Computed values

r2SCAN+rVV10 predicts that a surface O atom (bonded to 3 Mo, and to Mo of the adsorbate; 0.1 Å above the adsorbate-free surface's top heavy atom) beside reacted MoF6 (split into F4Mo (on Mo and O) and 2 × F (on Mo)) on 0.5 ML O(3-fold hollow)/Mo(110)-(2×1) (adsorbate coverage of 0.89 per nm²) (remark: other products may be lower) has a smallest bond length d(O–Mo) of 2.06 Å, a longest O-Mo bond distance of 2.12 Å and an interatomic distance of the O-Mo bond (substrate to adsorbate) of 2.13 Å.